DFT results

α-cristobalite SiO2(101) slab terminated by 4.9 single Si–OH groups per nm² of surface, etch step (*O)3ZrF + HCl(g) → (*O)2ZrClF···*OH (HCl adding across the Zr-O back bond; Zr in place of the reacting Si atom), lateral cell size: 1.63 nm² by r2SCAN+rVV10 (remark: this method missed its lab check on barriers) → TS energy relative to isolated reactants -0.28 eV, reverse activation barrier 0.47 eV